DFT results

Q: What does r2SCAN give for the triclinic TaFe2Ru9Ga2Al4 (2-10) surface [P-1, no. 2]?
A: The E_vac − EF is 4.5 eV.

Q: What does r2SCAN+U give for triclinic Ba5Ni6O12 [P1, no. 1] (remark: the magnetic order is undecided)?
A: The magnetic moment per atom is 0.0 μ_B/atom.

Q: What does r2SCAN give for double perovskite lanthanum magnesium titanate?
A: The B0 is 158 GPa.

Q: What does r2SCAN give for the monoclinic Cs3LiHfO4 (10-2) surface [P21/m, no. 11]?
A: The surface energy γ is 0.2 J m⁻².